According to r²SCAN, As-site O in the core of the 90° As-core Shockley partial in GaAs in F4̄3m, no. 216 (Burgers vector 1/6⟨112⟩, line along ⟨110⟩, glide plane (111), core structure: glide set, with the double-period reconstruction, one defect per 16.0 Å of line) (remark: not checked against measurements) has a (+1/-1) transition level above the bulk valence band maximum for the defect in bulk material of 0.71 eV.
According to r²SCAN, Te dopant on the Si lattice site at the Shockley partial with 30° between its line and Burgers vector in Si in Fd3̄m, no. 227 (Burgers vector 1/6⟨112⟩, line along ⟨110⟩, glide plane (111), core structure: glide set, with its core atoms paired along the line, one defect per 15.4 Å of line) (remark: not checked against measurements) has a +1/0 charge-state transition energy at the dislocation core, referenced to the bulk valence band edge of 0.40 eV, a (+2/+1) transition level above the bulk valence band maximum for the defect in bulk material of 0.42 eV and a (+1/0) transition level above the bulk valence band maximum for the defect in bulk material of 0.67 eV.
At the r²SCAN level, substitutional Cu on the Si site at the C core of the basal 30° Shockley partial dislocation in SiC in P6₃mc, no. 186 (4H polytype, Burgers vector 1/3⟨1-100⟩, line along ⟨11-20⟩, glide plane (0001), core structure: glide set, with its core atoms paired along the line, one defect per 12.3 Å of line) (remark: not checked against measurements) shows a 0/-1 charge-state transition energy at the dislocation core, referenced to the bulk valence band edge of 0.85 eV, a (+1/0) transition level above the bulk valence band maximum for the defect in bulk material of 0.02 eV, a (0/-1) transition level above the bulk valence band maximum for the defect in bulk material of 0.97 eV, a (-1/-2) transition level above the bulk valence band maximum for the defect in bulk material of 1.63 eV and a (-2/-3) transition level above the bulk valence band maximum for the defect in bulk material of 2.35 eV.